{"formula": "NiSn2", "sg": "Fm-3m, no. 225", "xc": "SevenNet-l3i5 (machine-learned potential)", "polycrystalline P-wave velocity [km s⁻¹]": 3.575, "transverse wave speed cT in a polycrystalline solid [km s⁻¹]": 1.513, "Debye temperature ΘD from the average sound velocity [K]": 184.8}
{"formula": "Fe3Al", "sg": "Immm, no. 71", "xc": "r2SCAN", "remark": "doubtful: it relaxed to a cell whose proportions differ from the given one's by over 8%", "polycrystalline P-wave velocity [km s⁻¹]": 5.770, "transverse wave speed cT in a polycrystalline solid [km s⁻¹]": 2.623, "Debye temperature ΘD from the average sound velocity [K]": 383.2}
{"formula": "InAl2GaP2Sb2", "sg": "P1, no. 1", "xc": "PET-OMAD-S (machine-learned potential)", "polycrystalline P-wave velocity [km s⁻¹]": 4.785, "transverse wave speed cT in a polycrystalline solid [km s⁻¹]": 2.633, "Debye temperature ΘD from the average sound velocity [K]": 297.4}
{"formula": "Fe3RuP4", "sg": "C2, no. 5", "xc": "PBEsol", "polycrystalline P-wave velocity [km s⁻¹]": 6.747, "transverse wave speed cT in a polycrystalline solid [km s⁻¹]": 3.215, "Debye temperature ΘD from the average sound velocity [K]": 473.4}
{"formula": "ZnIn2Se2S2", "sg": "Cmm2, no. 35", "xc": "r2SCAN", "polycrystalline P-wave velocity [km s⁻¹]": 3.925, "transverse wave speed cT in a polycrystalline solid [km s⁻¹]": 2.177, "Debye temperature ΘD from the average sound velocity [K]": 245.0}
{"formula": "Y2Sc4AsS5", "sg": "P1, no. 1", "xc": "PBEsol", "polycrystalline P-wave velocity [km s⁻¹]": 6.337, "transverse wave speed cT in a polycrystalline solid [km s⁻¹]": 3.560, "Debye temperature ΘD from the average sound velocity [K]": 444.3}
{"formula": "Sn3Si5C4Ge4", "sg": "Cm, no. 8", "xc": "PET-MAD-S 1.6 (machine-learned potential)", "polycrystalline P-wave velocity [km s⁻¹]": 6.145, "transverse wave speed cT in a polycrystalline solid [km s⁻¹]": 3.534, "Debye temperature ΘD from the average sound velocity [K]": 451.9}
{"formula": "NbW3Rh4Ni8", "sg": "I4/mmm, no. 139", "xc": "PBEsol", "polycrystalline P-wave velocity [km s⁻¹]": 5.642, "transverse wave speed cT in a polycrystalline solid [km s⁻¹]": 2.786, "Debye temperature ΘD from the average sound velocity [K]": 401.1}
{"formula": "CsCl-type RhAl", "xc": "MACE-MPA-0 (machine-learned potential)", "polycrystalline P-wave velocity [km s⁻¹]": 6.548, "transverse wave speed cT in a polycrystalline solid [km s⁻¹]": 3.606, "Debye temperature ΘD from the average sound velocity [K]": 502.4}
{"formula": "Mn2TiS4", "sg": "Cm", "xc": "PBEsol", "polycrystalline P-wave velocity [km s⁻¹]": 6.470, "transverse wave speed cT in a polycrystalline solid [km s⁻¹]": 4.035, "Debye temperature ΘD from the average sound velocity [K]": 548.4}
{"formula": "HfZrMoZn", "sg": "F-43m, no. 216", "xc": "PET-OMAD-S (machine-learned potential)", "polycrystalline P-wave velocity [km s⁻¹]": 4.408, "transverse wave speed cT in a polycrystalline solid [km s⁻¹]": 2.079, "Debye temperature ΘD from the average sound velocity [K]": 267.2}
{"formula": "Sc6Si2C", "sg": "Fm-3m", "xc": "PET-MAD-S 1.6 (machine-learned potential)", "polycrystalline P-wave velocity [km s⁻¹]": 6.905, "transverse wave speed cT in a polycrystalline solid [km s⁻¹]": 3.879, "Debye temperature ΘD from the average sound velocity [K]": 486.4}
{"formula": "TiV4Mo", "sg": "Cmmm, no. 65", "xc": "PBEsol", "polycrystalline P-wave velocity [km s⁻¹]": 6.174, "transverse wave speed cT in a polycrystalline solid [km s⁻¹]": 2.844, "Debye temperature ΘD from the average sound velocity [K]": 397.4}
{"formula": "B2Al8P2Sb7As", "sg": "Pm, no. 6", "xc": "MACE-MPA-0 (machine-learned potential)", "polycrystalline P-wave velocity [km s⁻¹]": 4.988, "transverse wave speed cT in a polycrystalline solid [km s⁻¹]": 2.591, "Debye temperature ΘD from the average sound velocity [K]": 296.1}
{"formula": "CaBiSbO4", "sg": "Cm", "xc": "r2SCAN", "polycrystalline P-wave velocity [km s⁻¹]": 3.672, "transverse wave speed cT in a polycrystalline solid [km s⁻¹]": 2.105, "Debye temperature ΘD from the average sound velocity [K]": 271.9}
{"formula": "Cr2Co3Ir3", "sg": "Fmmm, no. 69", "xc": "r2SCAN", "remark": "doubtful", "polycrystalline P-wave velocity [km s⁻¹]": 5.497, "transverse wave speed cT in a polycrystalline solid [km s⁻¹]": 3.200, "Debye temperature ΘD from the average sound velocity [K]": 452.2}